Crystal & Symmetry & Case & Functional & Remark & Result \\
\hline
adsorbed platinum cluster of 3 atoms on clean MgO(100) & - & lowest-energy structure found, unreacted with the surface & rev-vdW-DF2 & the same calculation in r2SCAN+rVV10 missed its lab check; the program warned about an electronic state & per-atom atomization energy of the supported cluster, to free atoms and the bare surface 3.60 eV \\
the reaction CN* → C* + N* on Al/Ni-terminated NiAl(110) & - & - & r²SCAN+rVV10//rev-vdW-DF2 & not checked against measurements & reaction energy at infinite separation of the adsorbed species 0.13 eV \\
Al1 Os1 & Pm$\bar{3}$m & interstitial boron atom, B in its ground-state site, adjacent to 2 Al and 4 Os, alpha-rhombohedral boron as the reference state & PBEsol on rescaled r²SCAN geometries & not checked against measurements & E$_{sol}$ (no ZPE) 1.06 eV \\
C & Fd-3m & Ir on C's site, charge +1, no free-carrier scattering, 1e20 defects/cm³ & HSE06 (partly with r²SCAN force constants) + T-matrix and Boltzmann transport & the same calculation in r2SCAN missed its lab check on dopants that give free carriers; from a small supercell, whose images affect the defect strongly & drop in κ$_{lat}$ at T = 300 K 80 %; additional thermal resistivity at 300 K 1.6 m K/kW \\
the gas-phase dissociative ionization e⁻ + Si(vinyl)3 → Si(vinyl)2 + C2H3⁺ + 2 e⁻ & - & - & B2GP-PLYP-D3(BJ)//ωB97X-D3(BJ) & not checked against measurements & thermochemical threshold E$_{th}$(0 K) 11.53 eV \\
amorphous ternary oxide containing indium and gallium in a mole ratio of 1 to 5 & - & O atom (bonded to 3 Ga; 3.37 Å from the defect) at interstitial H (charge +1; as a hydroxyl; nearest metals Ga at 2.3 Å, Ga at 2.6 Å, Ga at 2.6 Å, Ga at 2.7 Å and Ga at 2.9 Å) & LAK on r²SCAN geometries & such values missed their lab check; a learned potential made the glass & nuclear quadrupole coupling constant C_Q of ¹⁷O 3.78 MHz \\
bare W(110) surface & - & reaction [C4H7O]* + Mo(NtBu)2(NMe2)2 → NMe2* + [C4H7O]Mo(NtBu)2(NMe2)* (Mo(NtBu)2(NMe2)2 = bis(tert-butylimido)bis(dimethylamido)molybdenum) at a full inhibitor layer of butanal (bound by butanal → C4H7O* + ½ H2; 4.0 per nm²), surface cell area 1.48 nm² & rev-vdW-DF2//r²SCAN+rVV10 & not checked against measurements & reaction energy from the separated reactants to the adsorbed products 1.85 eV \\
interstitial oxygen in amorphous indium gallium zinc oxide (In:Ga:Zn = 2:3:1) & - & at a site where it rests at charge 0 as a peroxide ion, with O bonded to Ga at 1.94 Å, In at 2.25 Å, Ga at 2.29 Å, and O bonded to In at 2.21 Å, In at 2.35 Å, Fermi level at the conduction band minimum, against ½O2 & DD-PBE0 & a learned potential made the glass; not checked against measurements, and a related check on crystals missed; a single hole may be bound too weakly; one site in one model; a lower form of another sort isn't counted & formation energy in charge state -1 0.25 eV \\